A sheet of Mg2ZnCl6 (C2/m) (2 layers) was studied in r2SCAN+D3(BJ), where its computed Eg equals 5.6 eV.
Within DFT-r2SCAN, a film, in (110) orientation, of aluminum arsenide (AlAs) (thickness ≈ 8 Å, P substituted for the outermost As) is found to have an E_vac − E_CBM of 4.3 eV.
Within DFT-HSE06, trigonal Al3B4Ga2N12Sc3 (P3) (remark: doubtful: it includes the strain energy of another functional's geometry) is found to have a mixing enthalpy with respect to P3m1 ScGa2AlN4 and P3m1 ScB2AlN4 of -9.445 meV/atom.
Within DFT-HSE06, chalcopyrite zinc tin arsenide (110) (8.3 Å slab) is found to have an IP of 5.2 eV.